With DFT (r2SCAN), we obtain for an I atom occupying a Se lattice site in Au1 Ga1 Se2 in P4₂/m (1 in 16) a substitutional energy of 1.56 eV.
With PET-OMat-S (machine-learned potential), we obtain for a Mn atom occupying a Ti lattice site (next to 1 Rh and 12 Ti) in Rh1 Ti5 in P4/mmm (1 in 20) a substitutional energy of -0.47 eV.
With hybrid DFT (HSE06), we obtain for C substituting for Ge (next to 2 Si and 2 Sn) in Sn3Ge2Si7 in Pm (1 in 4) (remark: doubtful: it includes the strain energy of another functional's geometry) a substitutional energy of 1.84 eV.
With hybrid DFT (HSE06), we obtain for a Zn atom occupying an In lattice site in Au2 Ca1 In1 in P6₃/mmc (1 in 8) a substitutional energy of 0.24 eV.
With DFT (LDA), we obtain for As substituting for Ge (site 6 of 6) in SnSi6CGe6 in Cm (1 in 18) (remark: doubtful: it includes the strain energy of another functional's geometry) a substitutional energy of -0.10 eV.
Calculations on a Nb atom occupying a Ta lattice site in La1 O12 Ta4 in Im3̄m (1 in 8) with PET-OMat-S (machine-learned potential) yield a substitutional energy of 1.29 eV.
Calculations on a Ge atom occupying an In lattice site (next to 2 As, 1 P and 1 Sb) in ordered InP₀.₁₂₅As₀.₇₅Sb₀.₁₂₅ in Fmm2 (1 in 16) with DFT (r2SCAN) (remark: doubtful) yield a substitutional energy of 1.30 eV.
Calculations on Mn substituting for Cu in Ru3CuAl6 in C2 (1 in 4) with SevenNet-0 (machine-learned potential) yield a substitutional energy of 0.29 eV.
Calculations on Mo substituting for Cr (next to 8 Au and 4 Cr) in Cr3Au5 in Cmmm (1 in 12) with DFT-PBEsol (remark: not the ground state; doubtful) yield a substitutional energy of -0.21 eV.
Calculations on Ga substituting for Al (next to 6 Al and 6 Rh) in Rh2Al5 in P63/mmc (1 in 20) with mBEEF yield a substitutional energy of 0.56 eV.
Calculations on a Ga atom occupying an In lattice site in In2 O5 Sn1 in Cmcm (1 in 8) with r²SCAN+SOC (remark: doubtful: it includes the strain energy of another functional's geometry) yield a substitutional energy of -0.26 eV.
Calculations on an Au atom occupying a Co lattice site in Co1 La1 in R3̄m (1 in 14) with SevenNet-l3i5 (machine-learned potential) yield a substitutional energy of -0.30 eV.
Calculations on a Ga atom occupying an Al lattice site in L21 Co₂FeAl (1 in 8) with DFT (r2SCAN) yield a substitutional energy of 0.56 eV.
With MACE-MPA-0 (machine-learned potential), we obtain for Cs substituting for Ba in Ba2EuSbO6 in Fm-3m (1 in 8) a substitutional energy of 3.98 eV.
Calculations on a Cu atom occupying a Pd lattice site in Pd1 S4 U2 in Fdd2 (1 in 4) with DFT-PBEsol yield a substitutional energy of 0.64 eV.
Calculations on Bi substituting for Pb (site 1 of 3) in Pb3CdSn2Se6 in P1 (1 in 6) with SOGGA11 (remark: doubtful: it includes the strain energy of another functional's geometry) yield a substitutional energy of 0.77 eV.
With optB88-vdW, we obtain for a Sb atom occupying a Ge lattice site (next to 2 Ge and 2 Si) in ordered Si₀.₅Ge₀.₅ in R3 (1 in 16) (remark: doubtful: it includes the strain energy of another functional's geometry) a substitutional energy of 0.62 eV.
With hybrid DFT (HSE06), we obtain for a Te atom occupying an As lattice site in As2 Ga4 N1 P1 in Amm2 (1 in 8) (remark: doubtful: it includes the strain energy of another functional's geometry) a substitutional energy of 0.41 eV.
With DFT-PBEsol, we obtain for In substituting for Zn (next to 2 S and 2 Se) in Cd2Zn3S2Se3 in Imm2 (1 in 9) a substitutional energy of 1.39 eV.
Calculations on a Ge atom occupying an In lattice site (site 1 of 4) in Al3 As1 In4 P6 in R3m (1 in 12) with DFT (r2SCAN) yield a substitutional energy of 1.56 eV.
With DFT (LDA), we obtain for a Ta atom occupying a Zr lattice site in Ag2 Rb2 S2 Se2 Zr1 in C2 (1 in 4) (remark: doubtful: it includes the strain energy of another functional's geometry) a substitutional energy of 2.50 eV.
With DFT (r2SCAN), we obtain for a Sn atom occupying an In lattice site in In1 Nb3 in P4/mmm (1 in 8) a substitutional energy of -0.24 eV.
With r²SCAN+rVV10, we obtain for a S atom occupying an O lattice site (4-fold site) in Ba1 O8 P2 Si1 in C2/m (1 in 24) a substitutional energy of 3.46 eV.
Calculations on a B atom occupying a C lattice site (next to 2 Nb and 2 Si) in C3 Nb1 Si2 in Cm (1 in 15) with DFT (r2SCAN) yield a substitutional energy of 0.53 eV.